{"compound": "non-centrosymmetric orthorhombic Pca21 ZrO₂ co-substituted with N on 1.56% of the anion positions and H on 1.56% of the anion positions", "system": "no applied stress or strain, modeled with a Zr₃₂O₆₂NH cell", "method": "r²SCAN+rVV10", "density [g/cm³]": 6.006, "effective polar phonon frequency [cm-1]": 312}
{"compound": "amorphous Ru48Si12N40", "system": "melt-quenched", "method": "GGA-PBEsol", "remark": "some light atoms bonded to each other; not fully relaxed; a learned potential made the glass", "density [g/cm³]": 7.87}
{"compound": "Mg-substituted polar orthorhombic Hf₀.₇₅Zr₀.₂₅O₂ with Mg on 3.12% of cation sites and 1.56% of the O sites vacant to compensate it", "system": "unstressed, disorder represented by a single Hf₂₃Zr₈MgO₆₃ quasirandom cell", "method": "r²SCAN+rVV10", "density [g/cm³]": 9.146, "effective polar phonon frequency [cm-1]": 308}
{"compound": "Cr-doped wurtzite GaN with Cr on 8.33% of cation sites", "system": "unstressed, disorder represented by a single Ga₄₄Cr₄N₄₈ quasirandom cell", "method": "r²SCAN+rVV10", "density [g/cm³]": 6.016}
{"compound": "tetragonal-phase Hf₀.₅Zr₀.₅O₂ (P42/nmc) with substitutional nitrogen on 3.12% of the anion sublattice and 1.56% of oxygen sites left empty as compensating vacancies", "system": "polar-phase (111) in-plane lattice, ε∥ = 0%, this phase in its lowest-energy epitaxial orientation, single quasirandom Hf₁₆Zr₁₆O₆₁N₂ supercell", "method": "r²SCAN+rVV10", "density [g/cm³]": 8.284, "effective polar phonon frequency [cm-1]": 185}
{"compound": "solid Os(C11H18)(cod) (C11H18 has SMILES C=C(CC(C)=C([CH2-])C)[C-](C)C)", "system": "molecular crystal, space group P21/c, 4 formula units per primitive cell, hypothetical packing copied from the Ru analogue", "method": "rev-vdW-DF2", "density [g/cm³]": 1.903, "lattice constant along the unique axis [Å]": 11.531}
{"compound": "polar orthorhombic (Pca21) HfO2 with Y on 12.5% of the cation sites, Ge on 6.25% of the cation sites and compensating vacancies on 3.12% of the O sites", "system": "stress-free, one quasi-random Hf26Y4Ge2O62 cell", "method": "r²SCAN+rVV10", "density [g/cm³]": 9.439, "effective polar phonon frequency [cm-1]": 285}
{"compound": "rhodium (Rh)", "space_group": "Fm-3m", "system": "randomly distributed substitutional Cl on Rh sites, 2.9 defects per 100 lattice sites", "method": "GGA-PBEsol", "density [g/cm³]": 12.4, "volume change from the perfect crystal with as many sites (uncertain by 0.5 points or more) [%]": 0.8}